Computed values

Within r2SCAN+rVV10, the Fe(110)/δ-MoN-type MoN(10−11) interface is found to have an interfacial cleavage energy of 3.96 J m⁻², an interfacial work of adhesion (bounded above by 2γ of the metal) of 3.96 J m⁻², a Young's contact angle of 67 ° and a vertical distance across the interface of 1.75 Å.